{"formula": "Sn2PbGeSe4", "case": "atomically thin sheet", "xc": "PBE", "remark": "doubtful", "ionization energy [eV]": 4.37}